According to harmonic transition-state theory on r2SCAN+rVV10//rev-vdW-DF2, the reaction Ru(EtCp)(dmpd)* → Ru(dmpd)* + (EtCp)* on Ru(0001) precovered with 7.5 CO per nm² (1.59 nm² cell, dmpd: 2,4-dimethylpentadienyl) (remark: the same calculation in rev-vdW-DF2 missed its lab check on clean surfaces' barriers; a lower path may have been missed; the saddle is mainly another motion than the bond's breaking; may be too fast, as any rise to the separated fragments isn't counted) has a lg(k_fwd/s⁻¹) at 200 °C of 3.1, a lg(k_fwd/s⁻¹) at 300 °C of 4.8 and a lg(k_fwd/s⁻¹) at 400 °C of 6.0. According to harmonic transition-state theory on r2SCAN+rVV10//rev-vdW-DF2, the reaction MoCp2* + H* → Mo(Cp)* + CpH* on Si-terminated Mo3Si(110) (remark: the same calculation in rev-vdW-DF2 missed its lab check on barriers; an adsorbate's ring lies on the surface, and has nearly left its metal; the saddle is only one stage's, and another may be higher; DFT didn't follow the whole path) has a log10 of the forward rate constant in site⁻¹ s⁻¹ at 200 °C and unit coverages of 5.2, a log10 of the forward rate constant in site⁻¹ s⁻¹ at 300 °C and unit coverages of 6.7 and a log10 of the forward rate constant in site⁻¹ s⁻¹ at 400 °C and unit coverages of 7.8. According to harmonic transition-state theory on rev-vdW-DF2, the reaction Rh(C2H4)2(Cp)* + O* → Rh(C2H4)2* + cyclo[CH(O)CHCHCHCH]* on Rh(111) precovered with 10.2 O per nm² (lateral cell area: 1.57 nm²) (remark: this method missed its lab check on clean surfaces' barriers; includes a transfer of charge that depends on the cell, and is probably overstated; only an estimate, as no saddle converged; may be too fast, as any rise to the separated fragments isn't counted) has a log10 of the forward rate constant in site⁻¹ s⁻¹ at 200 °C and unit coverages of -2.3, a log10 of the forward rate constant in site⁻¹ s⁻¹ at 300 °C and unit coverages of 0.5 and a log10 of the forward rate constant in site⁻¹ s⁻¹ at 400 °C and unit coverages of 2.5. At the harmonic transition-state theory on optB88-vdW//rev-vdW-DF2 level, the decomposition of SiH4* to SiH3* + H* over Co/Si-terminated CoSi(100) in the presence of coadsorbed CO (3.4 nm⁻²) (lateral cell area: 1.17 nm²) (remark: the same calculation in rev-vdW-DF2 missed its lab check on clean surfaces' barriers; it may split as it lands) shows a lg(k_fwd/s⁻¹) at 200 °C of 11.3, a lg(k_fwd/s⁻¹) at 300 °C of 11.7 and a lg(k_fwd/s⁻¹) at 400 °C of 11.9. According to harmonic transition-state theory on RPBE//rev-vdW-DF2, the reaction Cu(acac)2* + H* → Cu(acac)* + Hacac* on Al-terminated θ-CuAl2(001) (Hacac: acetylacetone (enol), acac: acetylacetonate) (remark: the surface itself rearranges) has a log10 of the forward rate constant in site⁻¹ s⁻¹ at 200 °C and unit coverages of -9.0, a log10 of the forward rate constant in site⁻¹ s⁻¹ at 300 °C and unit coverages of -5.0 and a log10 of the forward rate constant in site⁻¹ s⁻¹ at 400 °C and unit coverages of -2.2. According to harmonic transition-state theory on RPBE//rev-vdW-DF2, the dissociation of MoBr2* into MoBr* and Br* on Si-terminated hexagonal MoSi2(10-11) has a lg(k_fwd/s⁻¹) at 200 °C of 9.2, a lg(k_fwd/s⁻¹) at 300 °C of 9.8 and a lg(k_fwd/s⁻¹) at 400 °C of 10.2. At the harmonic transition-state theory on r2SCAN+rVV10//rev-vdW-DF2 level, the TaN(10-11) surface reaction Ta(NH2)I5* → Ta(NH2)I4* + I* (ε phase, N-terminated slab) (remark: the same calculation in rev-vdW-DF2 missed its lab check on barriers; no saddle, as the path falls straight to the products) shows a lg(k_fwd/s⁻¹) at 200 °C of 12.0, a lg(k_fwd/s⁻¹) at 300 °C of 12.0, a lg(k_fwd/s⁻¹) at 400 °C of 12.1 and a log10 of the reverse reaction rate per site in s⁻¹ at unit coverages and 300 °C of -19.5. According to harmonic transition-state theory on RPBE//rev-vdW-DF2, the splitting of Al(CH3)3* into Al(CH3)2* and CH3* on the aluminum-terminated (110) face of Al3Ta already carrying 5.7 adsorbed iodine atoms per square nanometer (lateral cell area: 1.4 nm²) (remark: the layer rearranges into a higher form than its reference, and a lower one may exist; it may split as it lands; only an estimate, as no saddle converged; the reactant is unbound in this method, so this means little) has a lg(k_fwd/s⁻¹) at 200 °C of 10.9, a lg(k_fwd/s⁻¹) at 300 °C of 11.3 and a lg(k_fwd/s⁻¹) at 400 °C of 11.5. According to harmonic transition-state theory on r2SCAN+rVV10//rev-vdW-DF2, the elementary step SiI2OCH(CH2N(CH3)2)(CH3)* → SiI2* + dmap* on Ni/Si-terminated NiSi(010), axis setting b < a < c (dmap: 1-dimethylamino-2-propoxide) (remark: the same calculation in rev-vdW-DF2 missed its lab check on barriers; the surface itself rearranges) has a lg(k_fwd/s⁻¹) at 200 °C of 6.7, a lg(k_fwd/s⁻¹) at 300 °C of 7.8, a lg(k_fwd/s⁻¹) at 400 °C of 8.5 and a log10 of the reverse reaction rate per site in s⁻¹ at unit coverages and 300 °C of 1.3. According to harmonic transition-state theory on optB88-vdW//rev-vdW-DF2, the reaction chd* → cyclo[CH2CHCHCHCHCH]* + H* on Ir(100) (chd: 1,3-cyclohexadiene) (remark: the same calculation in rev-vdW-DF2 missed its lab check on barriers) has a lg(k_fwd/s⁻¹) at 200 °C of 11.8, a lg(k_fwd/s⁻¹) at 300 °C of 12.0, a lg(k_fwd/s⁻¹) at 400 °C of 12.1, a log10 of the reverse reaction rate per site in s⁻¹ at unit coverages and 300 °C of 3.6 and a log10 of the reactive sticking probability at 300 °C of 0.0. At the harmonic transition-state theory on RPBE//rev-vdW-DF2 level, the splitting of Ta(CH3)3Cl2* into Ta(CH3)2Cl2* and CH3* on the silicon-terminated (10-12) face of TaSi2 already carrying 7.9 adsorbed chlorine atoms per square nanometer (lateral cell area: 1.53 nm²) (remark: the surface itself rearranges; the layer rearranges into a lower form than its reference; counts from the reactant's rearranged layer; the top may be too high, as its layer is in a higher form than the reactant's; may include a further rebuilding of the surface; DFT didn't follow the whole path; may be too fast, as any rise to the separated fragments isn't counted; the reactant is unbound in this method, so this means little) shows a lg(k_fwd/s⁻¹) at 200 °C of -4.6, a lg(k_fwd/s⁻¹) at 300 °C of -1.9 and a lg(k_fwd/s⁻¹) at 400 °C of 0.0. At the harmonic transition-state theory on optB88-vdW//rev-vdW-DF2 level, Ru(CO)5(a) → Ru(CO)4(a) + CO(a) on Al-terminated RuAl(100) with 3.1 adsorbed CH3CH(CH2)CH3 per nm² (lateral cell area: 1.61 nm²) (remark: the same calculation in rev-vdW-DF2 missed its lab check on clean surfaces' barriers; may be too fast, as any rise to the separated fragments isn't counted) shows a lg(k_fwd/s⁻¹) at 200 °C of 5.0, a lg(k_fwd/s⁻¹) at 300 °C of 6.5, a lg(k_fwd/s⁻¹) at 400 °C of 7.6 and a decadic logarithm of the reactive sticking coefficient at 300 °C in the absence of blocking by the layer of 0.0.